Simulation summary

Compound; Symmetry; Case; Functional; Remark; Surface formation energy [J/m2]
(10-10)-oriented FeGeSc surface; P-62m, No. 189; -; r²SCAN; -; 1.7
HfZn3; P63/mmc; (21-30) surface; r²SCAN; -; 1.5
Y2Fe3RhGe4; P-4m2; (105) surface; r²SCAN; -; 1.3
(20-1)-oriented In4Te9Zn3 surface; C2, No. 5; -; r²SCAN+rVV10; -; 0.4
(01-12)-oriented delafossite copper gallium oxide surface; -; -; r²SCAN; -; 0.9
V2PdAu2; Immm; (017) surface; r²SCAN; perhaps lowered by a distortion; 1.5
(11-1)-oriented Ag2BaO8Te2 surface; C2, No. 5; -; r²SCAN; perhaps lowered by a distortion; 0.5
(10-11)-oriented C14 Laves phase Fe2Nb surface; -; -; r²SCAN; -; 2.7
(110)-oriented H6SrTa2 surface; Cc, No. 9; -; r²SCAN; -; 1.0
NbVMn6; P4/mmm; (100) surface; r²SCAN; -; 1.7
(111)-oriented LiMn6O12 surface; P2/m, No. 10; -; r²SCAN; -; 1.0
CuAl2PN4; Pnma; (310) surface; r²SCAN; -; 1.9